DFT results

SmSbTe in P4/nmm was studied in r²SCAN+rVV10, where its centroid of the occupied Te 5s PDOS (EF = 0) equals -10.70 eV, its per-atom electron population of the occupied Te(5p) states equals 4.5 and its centroid of the occupied Te 5p PDOS (EF = 0) equals -2.30 eV.